Simulation summary

Compound	Case	Theory	Remark	Result
the reaction ZrCl2* → ZrCl* + Cl* on Si-terminated ZrSi2(021) (axes c < a < b)	-	rev-vdW-DF2	this method puts whole depositions too far uphill	reaction energy with each species adsorbed separately 0.06 eV
a-HfO2 with an OH site density of 6.7 sites/nm²	reaction [C4H10O3Si]H* + HfCp(NMe2)3 → [C4H10O3Si]Hf(C5H5)(NMe2)2* + HNMe2 (HfCp(NMe2)3 = (cyclopentadienyl)tris(dimethylamido)hafnium) at a full inhibitor layer of butyltrihydroxysilane (bound by Si(nBu)(OH)3 + OH* → SiC4H11O3* + H2O; 4.2 per nm²), less one molecule per cell,, 1.19 nm² of surface per supercell	optB88-vdW//r2SCAN+rVV10	not checked against measurements; one patch of a glass that a learned potential made; the reference layer relaxed to a lower form; the separated products may be too high	reaction energy from the separated reactants to the separated products -1.56 eV
reaction Ni(iPr-amd)* → Ni(CH3CH(CH3)NC(CH3)NC(CH3)CH3)* + H* on Al/Ni-terminated NiAl(110)	iPr-amd: N,N'-diisopropylacetamidinate	r2SCAN+rVV10//rev-vdW-DF2	this method puts whole depositions too far uphill	reaction energy with each species adsorbed separately 0.31 eV
RuSi(110) (CsCl type, Ru/Si-terminated): cyclo[C(CH2CH3)(SiCl3)CHCHCHCH]* → cyclo[C(CH2CH3)(SiCl2)CHCHCHCH]* + Cl*	-	optB88-vdW//rev-vdW-DF2	not checked against measurements	reaction energy with each species adsorbed separately -0.99 eV
the reaction CH3NH2* → CH2NH2* + H* on Al/Sc-terminated Al3Sc(111)	-	RPBE//rev-vdW-DF2	not checked against measurements	reaction energy with each species adsorbed separately 0.39 eV
bare Ru(0001)	reaction AlEt3 → AlEt2* + Et* (AlEt3 = triethylaluminium) at a full inhibitor layer of aniline (bound by aniline → C6H6N* + ½ H2; 1.9 per nm²), less one molecule per cell,, 1.57 nm² cell	rev-vdW-DF2//r2SCAN+rVV10	not checked against measurements	reaction energy with the products still adsorbed, referenced to the separated reactants -2.44 eV
splitting of adsorbed SiHI2 into adsorbed SiHI and one iodine adatom on the silicon-terminated (10-11) plane of hexagonal MoSi2	-	rev-vdW-DF2	not checked against measurements; the surface itself rearranges; an adsorbate has partly split	reaction energy with each species adsorbed separately -0.66 eV
the reaction SiClI2* → SiI2* + Cl* on Si-terminated tetragonal WSi2(112)	-	optB88-vdW//rev-vdW-DF2	not checked against measurements; a pose with a barely broken bond is lower	reaction energy with each species adsorbed separately -0.43 eV
amorphous Al2O3 with 7.2 OH per nm²	reaction OH* + AcOH → OAc* + H2O (AcOH = acetic acid), 1.11 nm² cell	ωB97M-V//r2SCAN+rVV10	not checked against measurements; one patch of a glass that a learned potential made; other bonds change too; the slab has a lower form	reaction energy from the separated reactants to the separated products -0.67 eV; desorption energy of the gaseous by-product 0.24 eV
COOH* → CO* + OH* on Co/Si-terminated CoSi(100)	-	rev-vdW-DF2	not checked against measurements	reaction energy with each species adsorbed separately -1.15 eV
CH3CH(CH3)NCHCNC(CH3)CH3* + O* → CH3CH(CH3)NCHCNC(CH2)CH3* + OH* step on the (111) surface of Ni	-	optB88-vdW//rev-vdW-DF2	not checked against measurements	reaction energy with each species adsorbed separately 0.38 eV
H-covered (0001) surface of GaN	reaction Al(CH3)3(g) + H* → Al(CH3)2* + CH4(g) (exchange with a surface group; the molecule's C atom bonds to the surface group's H atom, and the rest of the molecule stays on the surface) at a surface Ga atom, θ(H) = 3/4, in-plane cell area 1.05 nm²	ωB97M-V//r2SCAN+rVV10	not checked against measurements; other bonds change too	reaction energy from separated reactants to separated products -1.53 eV; reaction energy to the adsorbed product state, referenced to the separated reactants, before desorption -1.66 eV; desorption energy of the gaseous product 0.14 eV
W(110) surface covered by half a monolayer of oxygen on triply coordinated sites in a (2×1) pattern	reaction HfCp(NMe2)3 → Hf(C5H5)(NMe2)2* + NMe2* (HfCp(NMe2)3 = (cyclopentadienyl)tris(dimethylamido)hafnium), 1.13 nm² of surface per supercell	rev-vdW-DF2//r2SCAN+rVV10	not checked against measurements	reaction energy with the products still adsorbed, referenced to the separated reactants -2.01 eV
reaction Si(CH3)(N(C(CH3)(NCH3))(CH3))* → Me-amd* + SiCH3* on Cu(111)	Me-amd: N,N'-dimethylacetamidinate	r2SCAN+rVV10//rev-vdW-DF2	not checked against measurements	reaction energy with each species adsorbed separately 0.17 eV
2×1-reconstructed Si(001) with rebonded SB steps, otherwise Cl-terminated	reaction Br* + H* → HBr(g) (recombinative desorption) at two neighbouring rebonded atoms at a step's foot (Si-Br and Ge-H), slab model with a 4.73 nm² lateral cell	rev-vdW-DF2//r2SCAN+rVV10	not checked against measurements	E_rxn to fully separated products 2.75 eV; ΔE_rxn (adsorbed products, before desorption) 1.94 eV; desorption energy of the gaseous product 0.82 eV
NH3* + O* → NH2* + OH* on CoSi2(110) (Co/Si termination)	-	optB88-vdW//rev-vdW-DF2	not checked against measurements	reaction energy with each species adsorbed separately 0.36 eV
CH2CH* dissociation to C2H2* + H* over ε-TaN(10-11) with N termination	-	rev-vdW-DF2	not checked against measurements	reaction energy with each species adsorbed separately -0.90 eV
TiSi2(131) surface step HN(CH3)2(ad) → N(CH3)2(ad) + H(ad) (Strukturbericht C54, Si/Ti-terminated, cell edges a < b < c)	-	optB88-vdW//rev-vdW-DF2	not checked against measurements	reaction energy with each species adsorbed separately 0.22 eV
reaction MoCp(CO)* → Mo(Cp)* + CO* on Mo(111)	-	RPBE//rev-vdW-DF2	this method puts whole depositions too far uphill	reaction energy with each species adsorbed separately -0.84 eV
β-Si3N4(0001), surface coverage 6.0 NH2 nm⁻² and 6.0 NH nm⁻²	reaction N-H* + ZrCl4 → N-ZrCl3* + HCl (first ligand exchange), slab model with a 1.50 nm² lateral cell	RPBE//r2SCAN+rVV10	not checked against measurements	reaction energy from separated reactants to separated products 0.83 eV; ΔE_rxn from the separated reactants to the separated products, at the most favourable site found 0.57 eV; reaction energy to the adsorbed product state, referenced to the separated reactants, before desorption 0.87 eV; desorption energy of the gaseous product -0.04 eV
stepped 4H-SiC(0001) surface with bilayer steps, H-terminated except at the reaction site	reaction SiHCl(g) → SiHCl* (addition to dangling bonds; the Si atom bridges the two sites) at two neighbouring atoms of a step's edge (bare C and bare C), slab model with a 2.62 nm² lateral cell	HSE06-D3(BJ)//r2SCAN+rVV10	not checked against measurements	reaction energy relative to the separated reactants -3.89 eV
mono-H-terminated Si(111), one H per top-layer Si	etch step (*Si)GeH2Cl → *SiCl + GeH2(g) (GeH2 leaving), periodic surface cell, 1.15 nm² in area	rev-vdW-DF2//r2SCAN+rVV10	r2SCAN+rVV10 missed its lab check on desorption	ΔE to the separated products 1.73 eV
α-cristobalite SiO2(101) surface with a single-silanol density of 4.9 nm⁻²	reaction O-Sn(NMe2)3* → O-SnH(NMe2)2* + MeN=CH2 (β-hydride elimination; following O-H* + Sn(NMe2)4 → O-Sn(NMe2)3* + HNMe2; the grafted Sn is bonded to one O of the surface), slab model with a 1.63 nm² lateral cell	ωB97M-V//r2SCAN+rVV10 with a CCSD(T) cluster correction	not checked against measurements; other bonds change too	E_rxn to fully separated products 1.39 eV; ΔE_rxn (adsorbed products, before desorption) 0.46 eV; desorption energy of the gaseous product 0.94 eV
hydrogenated amorphous silicon carbonitride (SiCN:H) with 39% H (modelled as Si36N22C28H54)	reaction Si-N + H2O → Si-OH + H-N of one molecule with one Si-N bond, at one 1.79 Å bond picked for a low product, with the attacked Si bonded to 4 N, and the leaving N to 3 Si at angles of 112° and 127° to the bond	PBE0-D3(BJ) on r2SCAN+rVV10 geometries	the same calculation in r2SCAN+rVV10 missed its lab check on reaction energies; the glass is a bond-switching model	reaction energy relative to the gas-phase molecule and the pristine glass (negative = exothermic) -1.64 eV
a-Ta2O5 with an OH site density of 4.7 sites/nm²	reaction [C2H5O]* + Hf(NMe2)4 → NMe2* + [C2H5O]Hf(NMe2)3 (Hf(NMe2)4 = tetrakis(dimethylamido)hafnium) at a full inhibitor layer of ethanol (bound by EtOH + OH* → C2H5O* + H2O; 4.7 per nm²), 1.27 nm² of surface per supercell	r2SCAN+rVV10	not checked against measurements; one patch of a glass that a learned potential made; the slab has a lower form	reaction energy from the separated reactants to the separated products -0.20 eV
Pt(111) whose terrace holds 0.9 Cl atoms per nm²	etch step *PtCl + *Cl → PtCl2(g) (the Pt is an adatom, and takes Cl from the terrace), periodic surface cell, 1.07 nm² in area	RPBE//r2SCAN+rVV10	not checked against measurements; its electronic state is in doubt; the open-shell product is less sure	ΔE to the separated products 1.83 eV; product desorption energy 1.83 eV; desorption energy of the gas-phase product from its most stable adsorbed configuration found 1.86 eV
*CH3OH → *CH2OH + *H over Ir(211)	-	optB88-vdW//rev-vdW-DF2	not checked against measurements	reaction energy with each species adsorbed separately -0.69 eV
clean TiN(100)	reaction BuCN → C5H8N* + H* (by C-H scission, on the surface's metal atoms; BuCN = pentanenitrile), 1.16 nm² of surface per supercell	rev-vdW-DF2//r2SCAN+rVV10	not checked against measurements	reaction energy with the products still adsorbed, referenced to the separated reactants -0.60 eV
reaction Ti(C2H4)CpCl2* → TiCpCl2* + C2H4* on Al-terminated γ-TiAl(110)	-	rev-vdW-DF2	this method puts whole depositions too far uphill	reaction energy with each species adsorbed separately -0.54 eV
elementary step CH3OH* + * → CH3O* + H* on Al3Ti(110) with Al termination	-	r2SCAN+rVV10//rev-vdW-DF2	not checked against measurements	reaction energy with each species adsorbed separately -0.92 eV
the reaction Mo(CH3C(CH2)(CH3)N)((CH3)3CN)(N(CH3)2)2* → Mo((CH3)3CN)(N(CH3)2)2* + CH3C(CH2)(CH3)N* on Si-terminated Mo3Si(110)	-	RPBE//rev-vdW-DF2	this method puts whole depositions too far uphill	reaction energy with each species adsorbed separately -0.92 eV
reaction Ir(CH3CH(CH2)CH3)(CO)3* → Ir(CH3C(CH2)CH3)(CO)3* + H* on Al/Ir-terminated IrAl(110)	-	optB88-vdW//rev-vdW-DF2	this method puts whole depositions too far uphill	reaction energy with each species adsorbed separately -0.14 eV